When Rh [Fm-3m] is calculated with rSCAN, the density of states within about 0.2 eV of the Fermi level is 1.280 states/eV per atom and the mean Fermi velocity is 6.254 10⁵ m/s.